Simulation summary

SnGe3Si2N8 (Pm); PBEsol; a 7.968 Å; b-axis length 3.076 Å; cell length c 8.070 Å; mass per unit volume 4.843 g/cm^3; nearest-neighbor distance averaged over all atoms 1.791 Å; β (conventional cell) 118.9 degrees